crystal; symmetry; system; method; remark; result
gaseous Ni(CO)3(PF3); -; name: tricarbonyl(trifluorophosphine)nickel; binary-encounter-Bethe (BEB) theory on G0W0 levels//ωB97X-D3(BJ); not checked against measurements; "total ionisation cross section σ_ion for 10 eV electrons 0.206 Å²; total ionisation cross section σ_ion for 12 eV electrons 0.669 Å²; total ionisation cross section σ_ion for 15 eV electrons 1.37 Å²; total ionisation cross section σ_ion for 20 eV electrons 3.79 Å²; total ionisation cross section σ_ion for 30 eV electrons 9.25 Å²; total ionisation cross section σ_ion for 50 eV electrons 15.0 Å²"
hydroxylated monoclinic HfO2(-111), with 2.3 terminal OH and 2.3 bridging OH per nm²; -; "reaction O-H* + O-SiH(NMe2)2* → (O)2SiH(NMe2)* + HNMe2 (later ligand exchange; following O-H* + SiH(NMe2)3 → O-SiH(NMe2)2* + HNMe2; the grafted Si is bonded to one O of the surface), 1.31 nm² cell"; RPBE//r²SCAN+rVV10; "r2SCAN+rVV10 missed its lab check on barriers; a higher saddle may lie on the way; other bonds change too"; activation energy 1.14 eV
protonolysis reaction SiHCl2NH2(g) + NH3(g) → SiCl2(NH2)2(g) + H2(g); -; -; transition-state theory with Eckart tunneling on r²SCAN-D4//ωB97X-D3(BJ); the same calculation in ωB97M-V missed its lab check on rates; "log₁₀[k_∞(100 °C)/(cm³ molec⁻¹ s⁻¹)] -29.7; log₁₀[k_∞(200 °C)/(cm³ molec⁻¹ s⁻¹)] -26.6; log₁₀[k_∞(300 °C)/(cm³ molec⁻¹ s⁻¹)] -24.5; log₁₀[k_∞(400 °C)/(cm³ molec⁻¹ s⁻¹)] -22.9"
hydroxylated β-Ga2O3 substrate, (010) face, OH site density 5.8 nm^-2 (terminal) and 5.8 nm^-2 (bridging); -; reaction O-H* + Hf(NMe2)4 → O-Hf(NMe2)3* + HNMe2 (first ligand exchange), 1.37 nm² cell; r²SCAN+rVV10; "not checked against measurements; a surface atom is also pulled from its site; other bonds change too"; "reaction energy with both reactants and products at infinite separation -1.67 eV; energy needed to release the adsorbed product into the gas phase 0.96 eV"
oxidation by H2O2(aq) combined with F⁻ of the silicon-germanium bond in the SiH(GeH3)(OH)-GeH3 cluster used to model SiGe; -; 3 further explicit waters, etchant at 1 mol/L, its parts already together, multistep oxidation; ωB97M-V/SMD//B3LYP-D4; "this method missed its lab check; ωB97M-V's barriers for Ge and SiGe are far above those from measured etch rates"; "contribution of the gas-phase electronic energy to Δ‡G at T = 25 °C -51.8 kJ mol⁻¹; continuum solvation term of the activation Gibbs energy ΔG‡ at 25 °C 69.3 kJ mol⁻¹; vibrational zero-point term in the activation Gibbs energy at T = 25 °C -3.8 kJ mol⁻¹; thermal contribution to the activation enthalpy (excluding zero-point energy) at 25 °C 0.1 kJ mol⁻¹; entropy correction (-TΔS) to the Gibbs activation energy at 25 °C 53.8 kJ mol⁻¹"
clean Au(111); -; ordered monolayer of the phosphonic acid C2H7O3P (R-PO(OH)2 → RPO3H* + ½ H2, R = ethyl), 3.43 molecules per nm², 1 per cell; rev-vdW-DF2; without the herringbone reconstruction; "average number of molecule–surface bonds 2 per molecule; mean d(O_mol–Au_surf) 2.29 Å"
bixbyite In2O3; Ia-3; molybdenum substitutional on indium next to an indium vacancy, on the In site with 6 O neighbours at a mean 2.19 Å and the In site with 6 O neighbours at a mean 2.19 Å, net spin 0 μB at charge +2 and 1 μB at charge +1, in a metastable form at charge +1; HSE06 hybrid DFT; "one charge is never the lowest (negative U); from an extrapolated curve; such values missed their lab check"; "E(q = +1, R_eq of q = +2) − E(q = +1, R_eq of q = +1) 1.11 eV; S_HR in charge state +1, from the geometry of charge state +2 30"
pristine (0001) surface of hexagonal La2O3; -; ordered monolayer of the thiol C8H18S (R-SH → RS* + H*, R = octyl, H* on a surface anion), 4.99 molecules per nm², 2 per cell; r²SCAN+rVV10 on rev-vdW-DF2 geometries; "this kind of calculation missed its lab check; such changes were mostly too negative; includes a rearrangement of the surface"; work function change upon coating (vacuum level shift, no band bending) -0.20 eV
RuCl2(CO)3(ads) → RuCl(CO)3(ads) + Cl(ads) over I-precovered (4.1 per nm²) Ru/Si-terminated RuSi(110) of the CsCl type; -; 0.97 nm² cell; r²SCAN+rVV10//rev-vdW-DF2; the same calculation in rev-vdW-DF2 missed its lab check on clean surfaces' barriers; activation energy from the adsorbed reactant 0.89 eV
surface reaction cyclo[C(CHCH)CH(O)CHCHCH](ads) → cyclo[C(CHC)CH(O)CHCHCH](ads) + H(ads) on Rh(100); -; -; optB88-vdW//rev-vdW-DF2; not checked against measurements; surface reaction energy ΔE, each adsorbate in its own cell 0.07 eV
As2Se3; C2/m; potassium in an interstitial position; r²SCAN+rVV10; this charge state isn't settled; d_min(K–Se), q = +1 2.91 Å
HfN; Fm-3m; unsupported (100) film with a thickness of 0.45 nm, made, 2 atomic layers, 300 K, current along [001]; PBEsol + non-self-consistent spin-orbit coupling on rescaled r²SCAN geometries; not checked against measurements; "width-normalized ballistic conductance at ΔE_F = -0.2 eV 6.74 G₀/nm; width-normalized ballistic conductance at ΔE_F = -0.1 eV 7.18 G₀/nm; width-normalized ballistic conductance at ΔE_F = +0.1 eV 7.09 G₀/nm; width-normalized ballistic conductance at ΔE_F = +0.2 eV 6.89 G₀/nm"
surface step Al(acac)(CH3)2* → Al(CH3)2* + acac* on Ni2Al3(10-11), Al-terminated slab; -; acac: acetylacetonate; rev-vdW-DF2; "this method missed its lab check; DFT didn't follow the whole path"; "activation energy from the adsorbed reactant 1.16 eV; transition-state energy referenced to the vapour-phase reactant -1.56 eV"
(10-10) face of AlN with one F adsorbed on each topmost Al site and one H on each topmost N site; -; "etch step *Al + *NH2 + HCl(g) → *Al-Cl + NH3(g) (HCl turning NH2 into NH3; once the site has reacted with 1 HCl), 0.93 nm² cell"; r²SCAN+rVV10; includes the relief of any strain from the step before; zero-point energy correction to the reaction energy from separated reactants to separated products 0.01 eV
atomic O on Cp-precovered Ru(10-15) (1.8 Cp/nm²); -; 1.69 nm² cell; optB88-vdW//rev-vdW-DF2; "the same calculation in rev-vdW-DF2 missed its lab check on clean surfaces; the clean surface's cell may differ in width"; E_ads − E_ads(clean surface), positive if weaker -0.13 eV
(110) surface of silicon with every outermost atom terminated by a single hydrogen atom; -; "etch step (*Si)Si(OH)3 + H2O2(g) → *Si(OH) + Si(OH)4(g) (H2O2 breaking the last Si-Si back bond; once the site has reacted with 2 H2O), 1.25 nm² cell"; r²SCAN+rVV10; -; Δμ_⊥ per cell (initial surface → TS, outward positive) 0.00 e Å